Computed values

Formula & Functional & Remark & Result \\
\hline
melt-quenched amorphous Si0.83Al0.1Ba0.07OxNy (N/(N+O) = 0.65) & r2SCAN meta-GGA & a learned potential made the glass & static dielectric constant 8.25 \\
melt-quenched amorphous Si0.93Al0.07OxNy (N/(N+O) = 0.61) & r²SCAN with HSE06's shift & a learned potential made the glass & calculated Tauc gap 4.83 eV; refractive index at 633 nm 1.857 \\
amorphous As40Ge13Se39Te8 & r²SCAN with HSE06's shift & a learned potential made the glass; this method failed a lab check: Tauc gap, between like materials & calculated Tauc gap 1.07 eV \\
melt-quenched amorphous Nb0.41La0.39Al0.2O1.91 & r2SCAN meta-GGA & a learned potential made the glass & static dielectric constant 19.1 \\
melt-quenched amorphous Ta0.56Si0.44O2.28 & r²SCAN with HSE06's shift & a learned potential made the glass & calculated Tauc gap 5.01 eV; refractive index at 633 nm 1.785 \\
melt-quenched amorphous As27Ge43Se14Te16 & r²SCAN+rVV10 & a learned potential made the glass & density 5.073 g/cm³; Young's modulus 34.6 GPa; mean coordination 3.15; mean bond length 2.527 Å; formation energy 0.0387 eV/atom \\
melt-quenched amorphous As23Ge24S28Se25 & r²SCAN with HSE06's shift & a learned potential made the glass; this method failed a lab check: Tauc gap, between like materials & calculated Tauc gap 1.64 eV \\
amorphous As9Si6S85 & a learned potential & - & density 2.103 g/cm³; number density 35.50 atoms/nm³; mean coordination 2.209 \\
amorphous Hf62Ta38 oxide & r2SCAN meta-GGA & a learned potential made the glass & static dielectric constant 18.8 \\
melt-quenched amorphous As21Ga9Ge10Te60 & r²SCAN+D3 & a learned potential made the glass & formation energy 0.0113 eV/atom \\
melt-quenched amorphous Ge26In13Te61 & r²SCAN+rVV10 & a learned potential made the glass & density 5.584 g/cm³; Young's modulus 26.1 GPa; mean coordination 2.95; mean bond length 2.767 Å; formation energy -0.0710 eV/atom \\
melt-quenched amorphous As31In7Se62 & r²SCAN with HSE06's shift & a learned potential made the glass & refractive index at 1550 nm 2.936 \\